{"compound": "Zr-Ni-In-Bi compound Zr2Ni2InBi", "space_group": "I-42d", "method": "r2SCAN", "mean Bader atomic volume of zirconium [Å³]": 15.6, "mean Bader atomic volume of nickel [Å³]": 17.6, "mean Bader atomic volume of indium [Å³]": 23.3, "mean Bader atomic volume of bismuth [Å³]": 27.9}
{"compound": "Sr-Pd-Cu-Sn compound Sr2Pd4CuSn3", "space_group": "P-4m2", "method": "r2SCAN", "mean Bader atomic volume of strontium [Å³]": 19.3, "mean Bader atomic volume of palladium [Å³]": 23.8, "mean Bader atomic volume of copper [Å³]": 17.1, "mean Bader atomic volume of tin [Å³]": 23.7}
{"compound": "NaH6TeO6F", "space_group": "R3", "method": "r2SCAN+rVV10", "mean Bader atomic volume of sodium [Å³]": 8.3, "mean Bader atomic volume of hydrogen [Å³]": 1.4, "mean Bader atomic volume of tellurium [Å³]": 8.4, "mean Bader atomic volume of oxygen [Å³]": 16.0, "mean Bader atomic volume of fluorine [Å³]": 14.9}
{"compound": "lanthanum ruthenium carbide (La4Ru3C5)", "space_group": "C2/m", "method": "r2SCAN", "mean Bader atomic volume of lanthanum [Å³]": 21.9, "mean Bader atomic volume of ruthenium [Å³]": 21.6, "mean Bader atomic volume of carbon [Å³]": 13.1}
{"compound": "Y3MgRhIr2Zn2", "space_group": "Amm2", "method": "r2SCAN", "mean Bader atomic volume of yttrium [Å³]": 15.1, "mean Bader atomic volume of magnesium [Å³]": 6.6, "mean Bader atomic volume of rhodium [Å³]": 27.4, "mean Bader atomic volume of iridium [Å³]": 30.9, "mean Bader atomic volume of zinc [Å³]": 16.5}
{"compound": "Ca-Au-Al compound CaAuAl", "space_group": "Pnma", "method": "r2SCAN", "mean Bader atomic volume of calcium [Å³]": 13.9, "mean Bader atomic volume of gold [Å³]": 36.9, "mean Bader atomic volume of aluminum [Å³]": 13.0}
{"compound": "palladium gold antimonide (Pd6Au2Sb)", "space_group": "C2/m", "method": "r2SCAN", "mean Bader atomic volume of palladium [Å³]": 15.5, "mean Bader atomic volume of gold [Å³]": 17.6, "mean Bader atomic volume of antimony [Å³]": 17.0}
{"compound": "Y-Fe-Ga compound Y2FeGa", "space_group": "P4/mmm", "method": "r2SCAN", "mean Bader atomic volume of yttrium [Å³]": 17.0, "mean Bader atomic volume of iron [Å³]": 26.0, "mean Bader atomic volume of gallium [Å³]": 28.4}